{"formula": "YAuSi", "sg": "P-6m2", "xc": "r2SCAN", "n(Y 4d) per atom summed over filled states": 2.0, "EF-referenced center of mass of the occupied Y 4d partial DOS [eV]": -2.53, "n(Au 5d) per atom summed over filled states": 9.5, "EF-referenced center of mass of the occupied Au 5d partial DOS [eV]": -5.61, "n(Si 3p) per atom summed over filled states": 3.3, "EF-referenced center of mass of the occupied Si 3p partial DOS [eV]": -2.89}
{"formula": "Pr3Si2", "sg": "P4/mbm", "xc": "r2SCAN", "remark": "metallic, and in good metals electrons carry most of the heat", "B/G": 1.70, "longitudinal acoustic velocity [km s⁻¹]": 4.46, "S-wave velocity VS [km s⁻¹]": 2.56, "mean sound velocity vm [km s⁻¹]": 2.85, "θD [K]": 282, "κph,min [W/(m K)]": 0.59}